Calculated properties

[HSE06 + Boltzmann transport with a constant mean free path] LiBaGe2 in Pnma, crystal structure from r2SCAN, cell edges b, a, c in order of increasing length (remark: the same calculation in r2SCAN missed its lab check; the mean Hall coefficient's sign depends on the scattering that is assumed; so anisotropic that a polycrystal's value can lie far from the mean): ordinary Hall effect (OHE) coefficient in a weak a-axis magnetic field at 295 K (negative for electrons) = -4.78 ×10⁻¹⁰ m³/C, ordinary Hall coefficient R_0 at 295 K in a weak field parallel to b (negative for electron-like carriers) = -7.79 ×10⁻¹⁰ m³/C, R_H (ordinary, B → 0, B ∥ c, T = 295 K, negative if electron-like) = -0.212 ×10⁻¹⁰ m³/C, direction-averaged ordinary low-field Hall coefficient R_H at 295 K (negative for electrons) = -4.26 ×10⁻¹⁰ m³/C
[r²SCAN on r²SCAN+rVV10 geometries] a free-standing (100) film of 6 cation layers cut from polar orthorhombic (Pca21) ZrO2, polar axis c, with 1 HCl taken up on each face per 26 Å² cell (remark: not checked against measurements): surface energy per unit area (mean of both faces, relative to the crystal and free HCl at 0 K) = 0.57 J m⁻², ΔE vs. bulk m-phase (P21/c) and free HCl at 0 K = 203.4 meV per cation, E_rel of the parent crystal (reference: bulk monoclinic P21/c) = 50.0 meV per cation, reaction energy per HCl taken up by the bare film (negative if exothermic) = -1.497 eV